DFT results

At the PBEsol level, Zr2As (I4/mmm) (at 8 GPa) shows a lowest zone-center optical phonon frequency (negative if imaginary) of 103.5 cm^-1.

At the PBEsol level, SnGeSeTe (P4mm) shows a lowest zone-center optical phonon frequency (negative if imaginary) of 34.86 cm^-1.